r²SCAN+rVV10 gives an inhibitor layer of bis(dimethylamino)dimethylsilane (bound by SiMe2(NMe2)2 + H* → SiC4H12N* + C2H7N) on amorphous MoO3 slab with a surface OH density of 4.1 per nm², modeling the native oxide on molybdenum (in-plane cell area 1.46 nm², areal density of 0.7 molecules/nm²) (remark: one patch of a glass that a learned potential made; this layer may not form) a highest occupied level of the slab relative to vacuum of -5.69 eV and a slab CBM vs. vacuum of -5.40 eV.
r²SCAN+rVV10 predicts that 4H-SiC(0001) with each outermost Si atom capped by a single OH (supercell area of 1.80 nm²) (remark: on the hexagonally stacked one of this polytype's two terraces) has a highest occupied level of the slab relative to vacuum of -5.77 eV and a slab CBM vs. vacuum of -2.99 eV.
r²SCAN+rVV10 predicts that an inhibitor layer of butanethiol (bound by BuSH → C4H9S* + H*, opening a bond of the surface) on Si0.5Ge0.5(100):OH,H with OH on Si and H on Ge in each dimer, alternating sides along the row (in-plane cell area 1.22 nm², areal density of 0.8 molecules/nm²) (remark: this layer may not form) has a highest occupied level of the slab relative to vacuum of -4.48 eV and a slab CBM vs. vacuum of -2.91 eV.